Simulation summary

Within DFT-PBEsol, ordered PdAs₀.₅P₁.₅ (space group P1) is found to have a formation energy referenced to the C2/c phases of PdAs₂ and PdP₂ of 19.12 meV per atom.